Calculated properties

formula & functional & spontaneous emission lifetime [ns] \\
\hline
h-BN strained by (−1, −1)% with C replacing B at (-1,0) and (1,1) and N at (0,0) and (1,0), O replacing N at (0,-1) and Be replacing B at (0,-1) & r2SCAN ΔSCF energy and orbital transition dipole, with a fixed refractive index & 5.86 \\
NV⁻ in diamond at (−0.28, −0.28, +0.14)% strain & ΔSCF r2SCAN with transition dipole from the orbitals & 19.6 \\